DFT results

| formula | system | method | d_Mg–P (4 nearest P) [angstrom] | Mg–P stretching force constant for the 4 nearest P neighbors [eV/Å²] | d_Mg–Al (6 nearest Al) [angstrom] | Mg–Al stretching force constant for the 6 nearest Al neighbors [eV/Å²] |
|---|---|---|---|---|---|---|
| cubic AlP | Mg at an interstitial site (Mg_i), defect charge of +2 | HSE | 2.42 | 5.4 | 2.87 | 2.4 |